DFT results

Within r²SCAN+rVV10, a surface F atom (bonded to Si; level with the surface's top heavy atom; one of 9 alike) of Si(111), with one F on each top Si atom (remark: an idealized termination) is found to have a bonded F–Si distance of 1.60 Å.

Within PBEsol at r²SCAN's lattice, a pair made of fluorine replacing oxygen and a silicon monovacancy in alpha-quartz SiO$_2$ (space group P3$_2$21, no. 154) (defect charge +1, C1 point symmetry) (remark: further local modes may be missing) is found to have a F–Si bond length at the defect (72-site supercell, single k-point) of 1.579 Å and an O–O bond length at the defect (72-site supercell, single k-point) of 1.453 Å.

A pair made of fluorine replacing carbon and a silicon monovacancy in 4H-SiC (4H, q = -3, C1 defect symmetry) was studied in RPBE at r²SCAN's lattice, where its fluorine–silicon bond distance in the defect center equals 1.648 Å.